Calculated properties

Within HSE06 on r2SCAN geometries, an In atom (bonded to 6 O; 3.57 Å from the defect) at an O vacancy holding one H (charge -1; as H on metal; the missing O was bonded to 2 Ga; nearest metals Ga at 1.9 Å, Ga at 2.3 Å, Zn at 2.6 Å, Ga at 2.9 Å and Zn at 3.0 Å) in amorphous In-Ga-Zn oxide (In:Ga:Zn = 1:4:1) (remark: such values missed their lab check, which had only other elements; a learned potential made the glass; metals trap two of the electrons, and in HSE06 such forms are almost never as stable as charge +1; the sign means little, as η is near 1) is found to have a ¹¹⁵In quadrupolar coupling constant C_Q of 108 MHz.
Within LAK on r2SCAN geometries, an In atom (with a share of the trapped electrons; neighbours O at 2.15, 2.16 and 2.35 Å; nearest metal Ga at 2.74 Å; 1.79 Å from the defect) at an O vacancy (charge 0; the missing O was bonded to 1 In and 2 Ga; nearest metals Ga at 1.8 Å, In at 1.8 Å, Ga at 2.8 Å, Ga at 3.3 Å and Zn at 3.3 Å) in amorphous multicomponent oxide with In, Ga and Zn cations in a mole ratio of 1:3:2 (remark: such values missed their lab check, which had only other elements; a learned potential made the glass) is found to have a ¹¹⁵In quadrupolar coupling constant C_Q of 307 MHz and an EFG asymmetry parameter η of 0.75.
An In atom (with a share of the trapped electrons; neighbours O at 2.18, 2.48 and 2.50 Å; nearest metal Zn at 3.24 Å; 2.26 Å from the defect) at an O vacancy holding two H (charge 0; as one H on metal and a hydroxyl; the missing O was bonded to 3 In; nearest metals In at 2.0 Å, In at 2.2 Å, In at 2.3 Å, Zn at 3.0 Å and In at 3.2 Å) in InGaZnO4 (amorphous) was studied in LAK on r2SCAN geometries (remark: such values missed their lab check, which had only other elements; a learned potential made the glass; includes a lasting rearrangement of the glass), where its ¹¹⁵In quadrupolar coupling constant C_Q equals -334 MHz and its EFG asymmetry parameter η equals 0.21.
Within LAK on r2SCAN geometries, an In atom (bonded to 5 O; 3.73 Å from the defect) at an O vacancy (charge +2; the missing O was bonded to 2 In, 1 Ga and 1 Zn; nearest metals In at 2.3 Å, In at 2.3 Å, Ga at 2.3 Å, Zn at 2.4 Å and Ga at 3.6 Å) in amorphous In-Ga-Zn oxide (In:Ga:Zn = 3:2:1) (remark: such values missed their lab check, which had only other elements; a learned potential made the glass; includes a lasting rearrangement of the glass) is found to have a ¹¹⁵In quadrupolar coupling constant C_Q of -262 MHz.
Within LAK on r2SCAN geometries, an In atom (bonded to 6 O; 3.68 Å from the defect) at interstitial H (charge -1; as H on metal; nearest metals Zn at 1.6 Å, Zn at 1.8 Å, Zn at 2.5 Å, In at 2.9 Å and Zn at 3.3 Å) in amorphous indium zinc oxide with an atomic In:Zn ratio of 1:2 (remark: such values missed their lab check, which had only other elements; a learned potential made the glass; usually not the lowest form at this charge) is found to have a ¹¹⁵In quadrupolar coupling constant C_Q of -145 MHz.
Within LAK on r2SCAN geometries, an In atom (bonded to 5 O; 3.07 Å from the defect) at interstitial H (charge -1; as a hydroxyl; nearest metals Ga at 2.5 Å, In at 2.7 Å, Ga at 2.7 Å, Ga at 2.9 Å and Ga at 2.9 Å) in amorphous In-Ga oxide (In:Ga = 1:5) (remark: such values missed their lab check, which had only other elements; a learned potential made the glass; metals trap two of the electrons, and in HSE06 such forms are almost never as stable as charge +1; the sign means little, as η is near 1) is found to have a ¹¹⁵In quadrupolar coupling constant C_Q of 238 MHz.
An In atom (bonded to 6 O; 3.82 Å from the defect) at an O vacancy (charge 0; the missing O was bonded to 2 In and 1 Zn; nearest metals In at 1.5 Å, In at 1.9 Å, Zn at 2.1 Å, Zn at 3.6 Å and In at 3.6 Å) in amorphous indium zinc oxide with an atomic In:Zn ratio of 2:1 was studied in DFT-r2SCAN (remark: such values missed their lab check, which had only other elements; a learned potential made the glass; includes a lasting rearrangement of the glass), where its ¹¹⁵In quadrupolar coupling constant C_Q equals -265 MHz and its EFG asymmetry parameter η equals 0.57.
Within DFT-r2SCAN, an In atom (bonded to 5 O; 2.68 Å from the defect) at interstitial H (charge -1; as a hydroxyl; nearest metals In at 2.7 Å, In at 2.7 Å, In at 2.7 Å, In at 2.8 Å and Ga at 3.1 Å) in amorphous In-Ga-Zn oxide (In:Ga:Zn = 3:1:1) (remark: such values missed their lab check, which had only other elements; a learned potential made the glass; metals trap two of the electrons, and in HSE06 such forms are almost never as stable as charge +1; includes a lasting rearrangement of the glass) is found to have a ¹¹⁵In quadrupolar coupling constant C_Q of 264 MHz and an EFG asymmetry parameter η of 0.41.